At the r²SCAN+rVV10 level, N₂ bound to hydroxylated monoclinic HfO₂(1̄11), areal OH densities: terminal 2.3/nm², bridging 2.3/nm² (undissociated, 0.76 molecules/nm²) shows a deformation energy of the surface of 0.02 eV, a deformation energy of the adsorbate of 0.00 eV, an interaction energy of the deformed adsorbate and surface of -0.41 eV, a nonlocal dispersion term of the adsorption energy of -0.14 eV, a zero-point energy change on adsorption of 0.04 eV and a highest harmonic wavenumber of the adsorbate of 2435 cm-1.

According to r²SCAN+rVV10, HNMe2 adsorbed on hydroxylated wurtzite ZnO(10-10), with 3.0 terminal OH, 3.0 bridging OH and 3.0 H2O per nm² (undissociated, 0.75 molecules/nm²) has a deformation energy of the surface of 0.69 eV, a deformation energy of the adsorbate of 0.03 eV, an interaction energy of the deformed adsorbate and surface of -1.51 eV and a nonlocal dispersion term of the adsorption energy of -0.28 eV.

At the r²SCAN+rVV10 level, BuSH adsorbed on bare Cu(111) (coverage 1.14 per nm², intact) shows a deformation energy of the surface of 0.06 eV, a deformation energy of the adsorbate of 0.05 eV, an interaction energy of the deformed adsorbate and surface of -1.24 eV and a nonlocal dispersion term of the adsorption energy of -0.49 eV.

According to r²SCAN+rVV10, AlMe2(OiPr) adsorbed on Si(100)-(2×1), with one F on each dimer atom (undissociated, 0.85 molecules/nm²) (remark: at best metastable, as a reacted form is lower in r2SCAN+rVV10) has a deformation energy of the surface of 2.19 eV, a deformation energy of the adsorbate of 1.19 eV, an interaction energy of the deformed adsorbate and surface of -4.66 eV and a nonlocal dispersion term of the adsorption energy of -0.53 eV.

According to r²SCAN+rVV10, CH₃ adsorbed on Ru(0001) bearing a monolayer H overlayer in fcc hollows (undissociated, 0.99 molecules/nm²) (remark: at best metastable, as a reacted form is lower in r2SCAN+rVV10) has a deformation energy of the surface of 0.32 eV, a deformation energy of the adsorbate of 0.27 eV, an interaction energy of the deformed adsorbate and surface of -1.65 eV, a nonlocal dispersion term of the adsorption energy of -0.17 eV, a zero-point energy change on adsorption of 0.18 eV and a highest harmonic wavenumber of the adsorbate of 3146 cm-1.

At the r²SCAN+rVV10 level, NH₃ on non-crystalline Si₃N₄ with surface densities of 4.3 F and 4.3 NH per nm² (undissociated, 0.86 molecules/nm²) (remark: one small patch, and a learned potential made the glass; the surface is metastable, as it has a lower form) shows a deformation energy of the surface of 0.70 eV, a deformation energy of the adsorbate of 0.01 eV, an interaction energy of the deformed adsorbate and surface of -1.52 eV, a nonlocal dispersion term of the adsorption energy of -0.14 eV, a zero-point energy change on adsorption of 0.15 eV and a highest harmonic wavenumber of the adsorbate of 3571 cm-1.

According to r²SCAN+rVV10, WCl₆ adsorbed on the hydroxylated α-Al₂O₃ (0001) surface (15.3 bridging OH nm⁻²) (undissociated, 0.73 molecules/nm²) (remark: the gap nearly closes, so it's sensitive to the cell and method) has a deformation energy of the surface of 0.00 eV, a deformation energy of the adsorbate of 0.00 eV, an interaction energy of the deformed adsorbate and surface of -0.56 eV and a nonlocal dispersion term of the adsorption energy of -0.37 eV.

According to r²SCAN+rVV10, an acetic acid molecule adsorbed on the bare (110) surface of RuAl (undissociated, 1.00 molecules/nm²) has a deformation energy of the surface of 0.20 eV, a deformation energy of the adsorbate of 2.05 eV, an interaction energy of the deformed adsorbate and surface of -3.32 eV and a nonlocal dispersion term of the adsorption energy of -0.37 eV.

According to r²SCAN+rVV10, the H₂ adsorption complex on OH-covered amorphous InGaZnO₄, with 6.9 OH groups/nm² (undissociated, 0.86 molecules/nm²) (remark: one small patch, and a learned potential made the glass; the surface is metastable, as it has a lower form) has a deformation energy of the surface of 0.00 eV, a deformation energy of the adsorbate of 0.00 eV, an interaction energy of the deformed adsorbate and surface of -0.14 eV, a nonlocal dispersion term of the adsorption energy of -0.07 eV, a zero-point energy change on adsorption of 0.07 eV and a highest harmonic wavenumber of the adsorbate of 4296 cm-1.

According to r²SCAN+rVV10, NH₃ adsorbed on the clean Mo(110) surface (undissociated, 0.89 molecules/nm²) has a deformation energy of the surface of 0.10 eV, a deformation energy of the adsorbate of 0.01 eV, an interaction energy of the deformed adsorbate and surface of -1.33 eV, a nonlocal dispersion term of the adsorption energy of -0.17 eV, a zero-point energy change on adsorption of 0.10 eV and a highest harmonic wavenumber of the adsorbate of 3542 cm-1.

At the r²SCAN+rVV10 level, dicobalt hexacarbonyl tert-butylacetylene adsorbed on AlN(0001), with NH2 on three in four of the top Al atoms and NH3 on the rest (undissociated, 1.00 molecules/nm²) (remark: the slab has an unscreened polarization field) shows a deformation energy of the surface of 0.03 eV, a deformation energy of the adsorbate of 0.02 eV, an interaction energy of the deformed adsorbate and surface of -0.92 eV and a nonlocal dispersion term of the adsorption energy of -0.66 eV.

According to r²SCAN+rVV10, BCl3 adsorbed on amorphous Si2N2O with 1.7 NH2, 3.4 OH and 3.4 NH per nm² (coverage 0.85 per nm², intact) (remark: one small patch, and a learned potential made the glass; the surface is metastable, as it has a lower form; a bond of the surface opens) has a deformation energy of the surface of 2.25 eV, a deformation energy of the adsorbate of 2.09 eV, an interaction energy of the deformed adsorbate and surface of -5.84 eV, a nonlocal dispersion term of the adsorption energy of -0.33 eV, a zero-point energy change on adsorption of 0.03 eV and a highest harmonic wavenumber of the adsorbate of 1128 cm-1.

At the r²SCAN+rVV10 level, H₂ on the (0001) surface of θ-TaN with a full NH layer in the positions of the next N (undissociated, 1.12 molecules/nm²) (remark: an idealized termination) shows a deformation energy of the surface of 0.00 eV, a deformation energy of the adsorbate of 0.00 eV, an interaction energy of the deformed adsorbate and surface of -0.06 eV, a nonlocal dispersion term of the adsorption energy of -0.04 eV, a zero-point energy change on adsorption of 0.05 eV and a highest harmonic wavenumber of the adsorbate of 4374 cm-1.

According to r²SCAN+rVV10, SiH3(NMe2) adsorbed on Ge(100)-(2×1), with one H on each dimer atom (undissociated, 0.78 molecules/nm²) has a deformation energy of the surface of 0.01 eV, a deformation energy of the adsorbate of 0.01 eV, an interaction energy of the deformed adsorbate and surface of -0.39 eV and a nonlocal dispersion term of the adsorption energy of -0.29 eV.

According to r²SCAN+rVV10, EtOH adsorbed on α-cristobalite SiO2(101) with 4.9 F per nm² (undissociated, 0.61 molecules/nm²) has a deformation energy of the surface of 0.07 eV, a deformation energy of the adsorbate of 0.00 eV, an interaction energy of the deformed adsorbate and surface of -0.56 eV and a nonlocal dispersion term of the adsorption energy of -0.20 eV.

At the r²SCAN+rVV10 level, NMe3 adsorbed on bare β-Mo2N(001) (undissociated, 0.69 molecules/nm²) (remark: the surface is metastable, as it has a lower form) shows a deformation energy of the surface of 0.13 eV, a deformation energy of the adsorbate of 0.06 eV, an interaction energy of the deformed adsorbate and surface of -1.68 eV and a nonlocal dispersion term of the adsorption energy of -0.46 eV.